Simulation summary

Compound	System	Theory	Remark	Result
C at an interstitial site near the interface of nitrided SiO2 on 4H-SiC(11-20)	0.9 Å into the 4H-SiC from interface 2, bonded to 1 O at charge +2, bonded to 1 N + 3 Si at charge -2, Fermi level at the VBM of 4H-SiC, against graphite	DFT-HSE06	one site in one model; not converged with the cell's size; its depth differs with its charge; not checked against measurements	E_form(q = +2) 3.62 eV
Al2O3/Al0.25Ga0.75N(0001) interface with a nearby aluminum vacancy	0.8 Å into the Al0.25Ga0.75N from interface 1, the Ga face, (0001), of Al0.25Ga0.75N against Al2O3, at a site bonded to 3 N + 1 O, Fermi level at the VBM of Al0.25Ga0.75N, against fcc Al	DFT-HSE06	one site in one model; includes a wider rearrangement of the stack; not converged with the cell's size; a hybrid's energy for a metal is a doubtful reference; not checked against measurements	E_form(q = +2) 5.27 eV; E_form(q = +1) 6.98 eV
Ti(CH2) adsorbate on a Si/Ti-terminated (131) slab of C54-type TiSi2 (bulk axes a < b < c)	-	rev-vdW-DF2	this method missed its lab check	reaction energy of formation from solid titanium, gaseous CH4 and gaseous H2 0.73 eV
OH adsorbed on Mo(321) precovered with 2.4 (Cp) per nm²	1.67 nm² cell	optB88-vdW//rev-vdW-DF2	the same calculation in rev-vdW-DF2 missed its lab check on clean surfaces; the layer rearranges into a lower form than its reference	formation energy w.r.t. H2O(g) + H2(g) -1.68 eV
near-interfacial O_i defect in an a-SiO2/a-InGaZnO4 stack	5.1 Å into the amorphous InGaZnO4 from interface 1, bonded to 1 O at charge +2, bonded to 1 Ga + 1 In + 1 Zn at charge 0, Fermi level at the VBM of amorphous InGaZnO4, against O2 molecules	DFT-r2SCAN	one site in one model; includes a wider rearrangement of the stack; not converged with the cell's size; its depth differs with its charge; not checked against measurements	E_form(q = +2) -0.29 eV
SiH3SiH2 adsorbed on the Ru(10-15) surface precovered with 5.9 × 10^14 Si atoms/cm²	1.35 nm² cell	r2SCAN+rVV10//rev-vdW-DF2	the same calculation in rev-vdW-DF2 missed its lab check on clean surfaces; an adsorbate has partly split	formation energy w.r.t. SiH4(g) + H2(g) -4.20 eV
a-In-Zn-O (In:Zn = 2:1) containing an O_i defect	at a site where it rests at charge 0 as a peroxide ion, with O bonded to In at 2.16 Å, In at 2.36 Å, In at 2.43 Å, In at 2.57 Å, and O bonded to In at 2.20 Å, In at 2.31 Å, Fermi level at the conduction band minimum, against ½O2	HSE06 (relaxed in HSE06)	a learned potential made the glass; not checked against measurements, and a related check on crystals missed; one site in one model	E_form, charge state -2 -0.32 eV
In on As's site near the interface of HfO2 on In-terminated InAs(001)	5.0 Å into the InAs from interface 2, the lower cation-terminated (001) face of InAs against HfO2, at a site bonded to 4 In, Fermi level at the VBM of InAs, against tetragonal In and grey As	DFT-HSE06	one site in one model; includes a wider rearrangement of the stack; its depth differs with its charge; a hybrid's energy for a metal is a doubtful reference; not checked against measurements	E_form(q = +4) 2.51 eV
As vacancy near the Al2O3/In0.5Ga0.5As(001) interface with As termination	6.8 Å into the In0.5Ga0.5As from interface 1, the upper As-terminated (001) face of In0.5Ga0.5As against Al2O3, at a site bonded to 2 Ga + 2 In, Fermi level at the VBM of In0.5Ga0.5As, against grey As	DFT-HSE06	one site in one model; includes a wider rearrangement of the stack; not checked against measurements	E_form(q = -2) 4.64 eV
SiCl on Si-precovered (15.6 nm⁻²), Si-terminated NiSi2(111)	1.15 nm² cell	RPBE//rev-vdW-DF2	the same calculation in rev-vdW-DF2 missed its lab check on clean surfaces; the surface itself rearranges	ΔE_form with SiH4, HCl and H2 gases as the energy reference -0.11 eV; ΔE_ads relative to the clean surface (positive = weaker adsorption) 0.33 eV
interstitial O in amorphous In2O3	at a site where it rests at charge 0 as a peroxide ion, with O bonded to In at 2.21 Å, In at 2.42 Å, and O bonded to In at 2.25 Å, In at 2.32 Å, In at 2.56 Å, Fermi level at the conduction band minimum, against ½O2	HSE06 (relaxed in HSE06)	a learned potential made the glass; not checked against measurements, and a related check on crystals missed; one site in one model	E_form, charge state 0 0.90 eV; E_form, charge state -1 0.21 eV; E_form, charge state -2 -0.82 eV
Na_i near the SiO2/Si3N4 interface	1.6 Å into the amorphous SiO2 from interface 2, bonded to 3 O at charge +1, Fermi level at the VBM of amorphous Si3N4, against bcc Na	DFT-r2SCAN	one site in one model; not checked against measurements	E_form(q = +1) -2.80 eV
SiH3 adsorbed on Ni/Si-terminated NiSi(111) precovered with 1.9 dmap per nm²	1.54 nm² cell, dmap: 1-dimethylamino-2-propoxide	optB88-vdW//rev-vdW-DF2	the same calculation in rev-vdW-DF2 missed its lab check on clean surfaces; the layer has a lower arrangement that the search missed	formation energy w.r.t. SiH4(g) + H2(g) -0.91 eV
Cu(P(CH3)3)Cp adsorbed on Al-terminated θ-CuAl2(001) precovered with 3.3 (Cp) per nm²	1.83 nm² cell	rev-vdW-DF2	this method missed its lab check on clean surfaces; the search may have missed a lower arrangement of the layer	formation energy (against Cu(P(CH3)3)Cp(g)) -0.71 eV
SiHI2 adsorbate on the Si termination of TaSi2(10-12) with an existing CH3O adlayer (7.9 CH3O nm⁻²)	1.53 nm² cell	r2SCAN+rVV10//rev-vdW-DF2	the same calculation in rev-vdW-DF2 missed its lab check on clean surfaces; the surface itself rearranges; the layer rearranges into a lower form than its reference; the search may have missed a lower arrangement of the layer; may include a further rebuilding of the surface	ΔE_form with HI, SiH4 and H2 gases as the energy reference -1.57 eV
Rh(CH2CHCHCH2)Cp adsorbed on Rh(111) precovered with 10.2 O per nm²	1.57 nm² cell	RPBE//rev-vdW-DF2	the same calculation in rev-vdW-DF2 missed its lab check on clean surfaces	formation energy (against Rh(CH2CHCHCH2)Cp(g)) 1.36 eV; ΔE_ads relative to the clean surface (positive = weaker adsorption) 1.94 eV
Al(CH3) on Al-precovered (17.2 nm⁻²), Al-terminated Al3Ta(110)	1.4 nm² cell	optB88-vdW//rev-vdW-DF2	the same calculation in rev-vdW-DF2 missed its lab check on clean surfaces	reaction energy of formation from solid aluminum, gaseous CH4 and gaseous H2 0.45 eV; ΔE_ads relative to the clean surface (positive = weaker adsorption) -0.14 eV
COOH adsorbed on Ir(111) already carrying 7.8 CO adsorbates per square nanometre	1.03 nm² cell	r2SCAN+rVV10//rev-vdW-DF2	the same calculation in rev-vdW-DF2 missed its lab check on clean surfaces; the layer rearranges into a higher form than its reference, and a lower one may exist	ΔE_form with H2O, CH4 and H2 gases as the energy reference 1.51 eV; ΔE_ads relative to the clean surface (positive = weaker adsorption) 0.46 eV
near-interface V_O in a ZrO2/SiO2/Si(001) heterostructure	1.7 Å into the amorphous SiO2 from interface 3, the second interface of SiO2 with ZrO2, at a site bonded to 2 Si, Fermi level at the VBM of Si, against O2 molecules	HISS	one site in one model; not checked against measurements	E_form(q = +1) 6.92 eV; E_form(q = 0) 6.23 eV
near-interface O vacancy in HfO2/Ge(001)	0.2 Å into the amorphous HfO2 from interface 2, the lower (001) face of Ge against HfO2, at a site bonded to 2 Ge + 1 Hf, Fermi level at the VBM of Ge, against O2 molecules	DFT-r2SCAN	one site in one model; includes a wider rearrangement of the stack; the carrier is trapped on other atoms nearby; not checked against measurements	E_form(q = +1) 3.60 eV
substitutional Ga on the As site near the interface of Al0.25Ga0.75As grown pseudomorphically on GaAs(001)	0.9 Å into the GaAs from interface 1, at a site bonded to 4 Ga, Fermi level at the VBM of GaAs, against α-Ga and grey As	DFT-r2SCAN	one site in one model; not converged with the cell's size; not checked against measurements	E_form(q = +1) 2.54 eV; E_form(q = 0) 2.41 eV; E_form(q = -1) 2.59 eV
near-interface V_Si in a SiO2/Si0.75Ge0.25(110) stack (Si0.75Ge0.25 strained to Si)	4.7 Å into the Si0.75Ge0.25 from interface 1, at a site bonded to 1 Ge + 3 Si, Fermi level at the VBM of Si0.75Ge0.25, against Si	DFT-HSE06	one site in one model; not checked against measurements	E_form(q = 0) 3.45 eV; E_form(q = -1) 4.09 eV; E_form(q = -2) 4.94 eV
Mo/N-terminated β-Mo2N(001) with adsorbed Mo(NH3)P	-	optB88-vdW//rev-vdW-DF2	the same calculation in rev-vdW-DF2 missed its lab check	E_f (vs. Mo(s), NH3(g), PH3(g), H2(g)) -1.97 eV
Si vacancy defect near the (111) Si/SiO2 interface	0.9 Å into the Si from interface 1, at a site bonded to 1 O + 3 Si, Fermi level at the VBM of Si, against Si	HISS	one site in one model; includes a wider rearrangement of the stack; its rebonding leaves an atom further out short of a bond; a broken-symmetry spin state; not checked against measurements	E_form(q = 0) 3.47 eV